{"formula": "Cd₂Mg₃Se₆Zn", "sg": "P1", "case": "Cm order with 50% unlike pairs", "xc": "LDA", "remark": "doubtful: it includes the strain energy of another functional's geometry", "relative energy vs. the Cm ordering with 40% heteroatomic pairs [meV atom⁻¹]": -1.764}